Simulation summary

## PdPt3Th2Se8 [P-1]
r2SCAN+rVV10 with the gap of HSE06, with independent particles results
imaginary part of the film's refractive index at 248 nm: 1.75
248 nm refractive index (RI) of the film: 2.71

## Ta2Re4B3 [Ima2]
r2SCAN+rVV10, with independent particles results
imaginary part of the film's refractive index at 248 nm: 2.60
248 nm refractive index (RI) of the film: 2.65